## MnRuGe (P6<sub>3</sub>/mmc), in the unit cell of MnCoGe
GGA-PBEsol results
total magnetic moment per atom: 0.81 μ_B/atom

## MnPt<sub>7</sub> (I4/mmm), ε_[110] = +1.5%, uniaxial
r²SCAN results
total magnetic moment per atom: 0.66 μ_B/atom

## CoNiInSb (Pmma), +3% biaxial strain in the (100) plane, other dimensions held
HSE results
remark: doubtful: the cells may be in different spin or electronic states, so their differences needn't come from the stated change
total magnetic moment per atom: 0.39 μ_B/atom

## UAu2 (Cmmm), +2% biaxial strain in the (001) plane
HSE results
total magnetic moment per atom: 0.00 μ_B/atom